Computed values

When Sc(cyclo[C(CH2)CHCHCHCH]) adsorbed on Al/Sc-terminated Al3Sc(111) precovered with 12.1 N per nm² (periodic surface cell of 1.16 square nanometres) is calculated with RPBE//rev-vdW-DF2 (remark: the same calculation in rev-vdW-DF2 missed its lab check on clean surfaces; the surface itself rearranges; the layer rearranges into a lower form than its reference; may include a further rebuilding of the surface), the formation energy with Sc(s), CH4(g) and H2(g) as reference states is 4.30 eV and the adsorption energy penalty vs. the clean surface (positive = weaker binding) is -1.91 eV. When N_O in low-density a-InGaZnO4 (4.75 g/cm³) (E_F at CBM, vs. ½N2 and ½O2, original O-site coordination: 1 Ga (1.86 Å) + 3 Zn (1.96, 2.00, 2.07 Å)) is calculated with HISS (remark: a learned potential made the glass; not checked against measurements, and a related check on crystals missed; one site in one model), the E_form, charge state +1 is 7.13 eV and the E_form, charge state -1 is 3.83 eV. When an Si2=N• dangling bond near the Si3N4/polar GaN interfaces (4.8 Å into the amorphous Si3N4 from interface 2, the N face, (000-1), of GaN against Si3N4, total charge 0, reaction: N• + H2 → N-H + H) is calculated with HISS (remark: one path at one site in one model; not checked against measurements), the ΔE_IS vs. DB⁰ + H2(g) is 0.40 eV, the saddle-point energy relative to the neutral dangling bond and H2 at infinite separation is 0.57 eV, the relative energy of the final state (zero: separated neutral dangling bond and H2 gas molecule) is -0.11 eV and the E(separated products) − E(separated reactants) is -0.28 eV. We ran PBE0-D3(BJ) on gaseous Ta(NtBu)(NEt2)3 and found that its shortest Ta-N bond in the coordination sphere of the central atom is 1.771 angstrom, its longest Ta-N bond length, centre to ligand is 2.004 angstrom, its IAO charge on the central Ta is 1.37 e and its Bader partial charge on the Ta centre is 2.55 e. We ran rev-vdW-DF2//r²SCAN+rVV10 on the removal of one surface atom as ZnBr2(g) on HBr-treated ZnO(10-10) (wurtzite, bare before treatment, 1.5 molecules adsorbed per nm²) (in-plane supercell area: 1.34 nm2) (remark: not checked against measurements; an upper bound) and found that its E_removal (easiest site found, any ligands from the surface) is 3.91 eV. We ran r²SCAN on PBEsol geometries on atomic site-swapping disorder in orthorhombic platinum silicide (No. 62) (long-range atomic order 0.90, ordered limit 1, random limit 0) (remark: the perfect host distorts too) and found that its density of states at the Fermi level is 0.24 states/(eV atom) and its per-atom energy increase over the pristine crystal is 0.087 eV per atom. When an As-on-In antisite defect in CuAu-I ordered In0.5Ga0.5As (overall spin moment 0 μB when the defect charge is +2, 1 μB when it is +1) is calculated with r²SCAN + one-dimensional multiphonon theory with HSE06 coupling (remark: such values missed their lab check badly, and real capture can be far faster), the electron capture cross section by direct multiphonon emission at 300 K for the defect in charge state +2 is 3.3e-13 cm². When gaseous SiMeF3 (name: trifluoro(methyl)silane) is calculated with binary-encounter-Bethe (BEB) theory on Hartree-Fock orbitals with an ωB97M-V threshold (remark: not checked against measurements), the Maxwellian electron-impact ionization rate coefficient at T_e = 2 eV is 2.3e-17 m³/s, the Maxwellian electron-impact ionization rate coefficient at T_e = 3 eV is 3.5e-16 m³/s, the Maxwellian electron-impact ionization rate coefficient at T_e = 5 eV is 3.9e-15 m³/s and the Maxwellian electron-impact ionization rate coefficient at T_e = 10 eV is 3.2e-14 m³/s. When the reaction O-H* + MoOF4 → O-MoF4(OH)* on hydroxylated m-ZrO2(-111) with 4.5 × 10¹⁴ bridging OH/cm² (1.33 nm² periodic slab model) is calculated with optB88-vdW//r²SCAN+rVV10 (remark: r2SCAN+rVV10 missed its lab check on barriers; other bonds change too), the transition-state level, with the zero of energy at the separated reactants is -1.18 eV. We ran rev-vdW-DF2 on an ordered monolayer of the thiol C4H10S (R-SH → RS* + H*, R = butyl, H* on a surface anion) on bare m-HfO2(-111) surface (grafting density 2.29 molecules/nm², 1 per simulation cell) (remark: not checked against measurements) and found that its reaction energy per molecule relative to the uncoated surface and gas-phase molecules (negative = favorable) is -1.79 eV and its areal reaction energy ΔE/A (uncoated surface and gas as reference, ΔE < 0 favorable) is -4.1 eV/nm². When the gas-phase dissociative ionization e⁻ + InH3(C2H4) → InH2(C2H4) + H⁺ + 2 e⁻ is calculated with r²SCAN-D4//ωB97X-D3(BJ) (remark: not checked against measurements), the thermochemical reaction threshold ΔE(0 K) is 16.41 eV. When CHCHCHC* → CHCHC* + CH* on Al-terminated θ-CuAl2(001) is calculated with optB88-vdW//rev-vdW-DF2 (remark: not checked against measurements), the ΔE_rxn (species adsorbed separately) is -0.47 eV. When the 13 O atoms (those within 4 Å of the defect) at an O vacancy holding one H (charge +1; as H on metal; the missing O was bonded to 4 In; nearest metals In at 2.1 Å, In at 2.3 Å, In at 2.3 Å, In at 2.5 Å and Ga at 3.5 Å) in amorphous 3:1:2 indium-gallium-zinc oxide is calculated with DFT-r2SCAN (remark: not checked against measurements; a learned potential made the glass; without the cell's charged background, about 0.2 eV higher per unit of positive charge), the mean initial-state O 1s core-level shift (CLS) in binding energy vs. the same atoms without the defect is 0.18 eV. When an O atom (bonded to 3 In at 2.07 to 2.11 Å) in amorphous 2:2:1 indium-gallium-zinc oxide (sample 8, generated by quenching, no defect introduced) is calculated with r²SCAN with semicore states (remark: such values missed their lab check; a learned potential made the glass), the ¹⁷O QCC (C_Q) is 3.56 MHz. When the aqueous cleavage of the As-O bond of As(OH)2-OAs(OH)2 (a cluster model of the native oxide of a III-V compound of As) by H3PO4 (reactants plus 3 explicit H2O, etchant conc. 1 M, direct non-adduct route) is calculated with ωB97M-V/SMD//B3LYP-D4 (remark: this method missed its lab check), the gas-phase electronic contribution to the activation free energy at 25 °C is -50.9 kJ mol⁻¹, the ΔΔG‡_solv (continuum model, 25 °C) is 58.5 kJ mol⁻¹, the vibrational zero-point term in the activation Gibbs energy at T = 25 °C is 1.4 kJ mol⁻¹, the thermal enthalpy correction to ΔG‡ (excluding ZPE) at 25 °C is 4.0 kJ mol⁻¹ and the contribution of the entropy of activation to ΔG‡ at 25 °C (−TΔS‡) is 46.5 kJ mol⁻¹. We ran DFT-PBEsol on monoclinic (P21/c) HfO2 with Ti on 6.25% of the cation sites (clamped to the polar phase's (001) plane at -1% biaxial strain, in its own lowest orientation, one quasi-random Hf30Ti2O64 cell) (remark: not checked against measurements) and found that its energy relative to the polar orthorhombic Pca2_1 film is -56.5 meV per formula unit. We ran DFT-PBEsol on Zr substituting for Al at the Σ3 (112)[1-10] symmetric tilt grain boundary in CsCl-type NiAl (one solute atom per 0.80 nm²) (remark: not checked against measurements) and found that its min E_seg vs. substitutional solute in bulk NiAl (E_seg < 0: segregation favored) is -0.14 eV. When (cyclopentadienyl)tris(dimethylamido)hafnium adsorbed on a full inhibitor layer of 1-hexyne (bound by BuCCH → C6H9* + ½ H2; 6.3 per nm²) on Ru(0001) (clean surface) (1.57 nm² periodic slab, gas held at 10 Pa) is calculated with transition-state theory on optB88-vdW//r²SCAN+rVV10 (remark: not checked against measurements; with estimated vibrations), the log₁₀ of the equilibrium fractional surface coverage of the undissociated molecule at 250 °C, reactions excluded is -8.4. When the reaction SiH2Br2* → SiHBr2* + H* on Si-terminated hexagonal MoSi2(10-11) is calculated with harmonic transition-state theory on RPBE//rev-vdW-DF2 (remark: the surface itself rearranges; the saddle is mainly another motion than the bond's breaking; further bonds break past the saddle), the log10 k_b (s⁻¹ per site, unit coverages) at 300 °C is 5.7. We ran PBEsol ΔSCF on r²SCAN+rVV10 geometries on an N atom (bonded to 2 C and Hf; one of 2 alike) of intact adsorbed Hf(NMe2)4 on Mo(110)-(2×1) with 0.5 ML of O in threefold hollow sites (adsorbed at an areal density of 0.89/nm²) (remark: not checked against measurements; partly dissociated, with a bond stretched by over 18%; at best metastable, as a reacted form is lower; the hole is probably overscreened in this small cell) and found that its chemical shift of the nitrogen 1s binding energy relative to N with 2 C and one Hf as neighbours in TDMAH vapour, with the surface's pre-adsorption work function added is 0.16 eV. We ran DD-PBE0 on HSE06 geometries on B on Si's site next to a vacancy of Si in diamond cubic Si (Fd-3m) (charge -1, spin 1, about C3v symmetry, nucleus: Si with 3 Si at 2.36 to 2.37 Å, with the most spin, mean of 3 alike) and found that its N↑ − N↓ in the atom's Voronoi cell is 0.363 electrons. When Ti(HI)NI3(a) → TiNI3(a) + HI(a), TiN(100), N/Ti termination is calculated with r²SCAN+rVV10//rev-vdW-DF2 (remark: the same calculation in rev-vdW-DF2 missed its lab check; no saddle was found on the path), the ΔE_max of the proposed path vs. adsorbed reactant is 0.15 eV. We ran optB88-vdW//r²SCAN+rVV10 on the reaction SiH2I2 → SiH2I* + I* at a full inhibitor layer of aniline (bound by aniline → C6H6N* + ½ H2; 5.4 per nm²), less one molecule per cell, on Cu(111) (clean surface) (1.48 nm² periodic slab model) (remark: not checked against measurements; the top may be a constrained point on the way into the layer) and found that its transition-state level, with the zero of energy at the separated reactants is -0.14 eV. We ran BEEF-vdW on rev-vdW-DF2 geometries on an ordered monolayer of the phosphonic acid C11H25O3P (R-PO(OH)2 → RPO3H* + H*, R = undecyl, H* on a surface anion) on bare Cu2O(111) (3.23 molecules per nm², 1 per cell) (remark: this kind of calculation missed its lab check; such changes were mostly too negative; a non-stoichiometric surface may be more stable; includes a rearrangement of the surface) and found that its ΔWF upon coating (vacuum-level offset, band bending not included) is -0.72 eV.